First-principles data

| compound | symmetry | system | functional | remark | result |
|---|---|---|---|---|---|
| intermediate in the aqueous cleavage of the Si-O bond of Si(CH3)(OH)2-OSiH3 (a cluster model of a low-k organosilicate) by NH3 | - | 3 further explicit waters, etchant at 1 mol/L, associative path; at this point: adduct | ωB97M-V/SMD//B3LYP-D4 | - | WBI of the Si–O bond to the leaving group 0.56; IAO partial charge of the central Si 1.75 e; leaving O atom charge (IAO) -1.02 e; Wiberg bond index (WBI) for the new Si-N bond 0.39 |
| wurtzite GaN | P63mc | interstitial Au, in its lowest form at each charge | DD-r2SCAN | not checked against measurements | minimum eigenvalue of the elastic dipole tensor P(q = +1), electron chemical potential at the VBM (positive for a defect that expands the host) 23.9 eV; intermediate principal double-force moment of the defect (elastic dipole, positive = expansive), charge +1, Fermi level at the top of the valence band 27.6 eV; maximum eigenvalue of the elastic dipole tensor Pij for q = +1 and EF = E_VBM (positive = expansive) 37.5 eV |
| fcc Cu(110) substrate with a thin melt-and-quench Cu2O coating | - | overlayer of 39 atoms/nm², configurational average (n = 2), 108 Å² surface supercell | r²SCAN | a learned potential made the layer | mean distance between added Cu atoms and their bonded Cu neighbors in the substrate 2.64 Å; mean Cu-O nearest-neighbour distance for bonds between added atoms and the substrate 2.00 Å |
| CuAu-I GaAlAs2 | - | magnesium interstitial defect (Mg_{i}), ordered alloy, chemical potentials referenced to the elemental phases | HSE06 | a lower state may be missing; the guest may have taken a host atom's site; not checked against measurements | E_form at the VBM (q = 0) 1.85 eV |
| amorphous SiO2 with 4.1 OH per nm² | - | HfCl4 adsorbed on a full inhibitor layer of (dimethylamino)trimethylsilane (bound by SiMe3(NMe2) + H* → SiC3H9* + C2H7N; 2.8 per nm²), less one molecule per cell,, 1.45 nm² cell | r2SCAN+rVV10 | one patch of a glass that a learned potential made; the slab has a lower form | shortest distance from the molecule's Hf to the surface's O 2.35 Å; height of the precursor's Hf relative to the undisturbed layer's topmost non-H atom -0.4 Å; net charge of the adsorbed molecule by Bader charge analysis -0.06 e |
| Mg–Ga pair (neutral atoms, isolated) | - | lowest-energy state found, with respect to the isolated atoms | scalar-relativistic r2SCAN | not checked against measurements | interaction energy at a separation of 0.2 Å 7113.8 eV; interaction energy at a separation of 0.25 Å 4517.8 eV; interaction energy at a separation of 0.3 Å 2955.5 eV; interaction energy at a separation of 0.35 Å 2003.2 eV; interaction energy at a separation of 0.4 Å 1399.6 eV; interaction energy at a separation of 0.45 Å 1005.2 eV |
| the aqueous equilibrium [TaO(OH)3(H2O)2] + C6H5NO2 ⇌ [TaO(C6H4NO2)(OH)2(H2O)] + 2 H2O | - | ligand, in any protonation state: picolinate | ωB97M-V/SMD//B3LYP-D4 with 12 explicit outer waters | not checked against measurements, and ωB97M-V/SMD's mean absolute error on binding constants is 1.8 log units | log Keq at 25 °C 5.9; standard molar Gibbs energy of reaction at 25 °C -33.8 kJ mol⁻¹ |
| monoclinic HfO2 | P21/c | Cr on Hf's site, net spin 3 μB at charge -1 and 4 μB at charge -2 | HSE06 | one vibration describes it poorly; such values missed their lab check | Huang–Rhys factor in charge state -1, starting from the geometry of charge state -2 58; effective mode energy in charge state -1, one-dimensional -1/-2 configuration coordinate 34 meV; Huang–Rhys factor in charge state -2, starting from the geometry of charge state -1 54; effective mode energy in charge state -2, one-dimensional -1/-2 configuration coordinate 21 meV |
| trisilicon tetranitride | - | recoiling Si atom, structure: β-Si3N4, coordination: 4 N, cell: 182 atoms, temperature: 0 K, knock-on direction: approx. 3° off [10-10], angle from direction to a bonded neighbor: 51°, impact parameter: 1.1 Å to Si 2.8 Å ahead, recoil energy: 35.7 eV, one trajectory | HSE06 on r2SCAN geometries | not checked against measurements | trajectory maximum of E_pot − E_pot(perfect crystal) 28.18 eV |
| a-Al2O3 slab with 7.2 surface OH per nm² | - | reaction [C5H5N]* + Mo(CO)6 → [C5H5N]Mo(CO)5* + CO at a full inhibitor layer of pyridine (bound by pyridine → pyridine*; 0.9 per nm²), surface cell area 1.11 nm² | optB88-vdW//r2SCAN+rVV10 | not checked against measurements; a product has no bond to the surface, and might desorb; one patch of a glass that a learned potential made; other bonds change too; the slab has a lower form | reaction energy with the products still adsorbed, referenced to the separated reactants 0.31 eV; reaction energy from the separated reactants to the separated products 0.69 eV |
| La occupying one Mo lattice site in an a-SiO2 stack with Mo(110) top and bottom electrodes and excess O at an areal density of 1.8 nm⁻² | - | interface 1, 1.6 Å from the electrode's outermost plane, site bonded to 6 Mo and 2 O, 8.9×10¹³ /cm² | LAK | one site in one model; the defect moves or rebonds away from this site; includes a wider rearrangement of the stack; only its sign was checked against measurements | ΔSBH for electrons (positive = increase in effective work function) -0.59 eV |
| gaseous CI2 | - | name: diiodomethylene | ωB97X-D3(BJ) | - | distance from the carbon centre to a ligand iodine atom 2.059 Å; bond angle ∠(I–C–I) 111 ° |
| reaction of OH⁻ with Ge(GeH3)(OH)2-H (a germanium cluster model) in water that breaks the Ge–H bond | - | extra explicit waters: 3, etchant: 1 M, mechanism: associative, path: alternative to the lowest found | r2SCAN-D4/SMD//B3LYP-D4 | this method missed its lab check; ωB97M-V's barriers for Ge and SiGe are far above those from measured etch rates | Gibbs free energy barrier at 25 °C (largest rise from the reactants or any preceding minimum) 85.3 kJ mol⁻¹ |
| substitutional P on Cu sites at the θ-CuAl2 (112)[1-10] symmetric tilt boundary | - | 1.21 solutes per nm² of boundary | r²SCAN | not checked against measurements; may include another fault beside the boundary; a lower structure may exist | segregation energy at the most favourable site relative to the corresponding bulk CuAl2 site, negative if bound -0.15 eV |
| the gas-phase ligand exchange Mo(CH2CHCH2)Cp(CO)2 + AlCl3 → MoCpCl(CO)2 + Al(CH2CHCH2)Cl2 | - | - | PW6B95-D3(BJ)//ωB97X-D3(BJ) | not checked against measurements | reaction enthalpy ΔHr (298 K) 152.1 kJ mol⁻¹ |
| zinc-blende SiGe | F-43m, cubic | rhodium atom occupying a silicon lattice site (Rh_{Si}), atomically ordered alloy, net magnetization 0 μB/cell (q = +1), 1 μB/cell (q = 0) | r2SCAN + one-dimensional multiphonon theory with HSE06 coupling | the same atoms are lower as another defect; the carrier changes its orbital on the way; from an extrapolated curve; other routes probably dominate; such values missed their lab check badly, and real capture can be far faster | electron trapping cross-section at 300 K, direct multiphonon mechanism, trap charge +1 before capture 4.4e-18 cm²; hole capture cross-section σp at 300 K via direct multiphonon emission, defect charge q = 0 before capture 3.6e-16 cm² |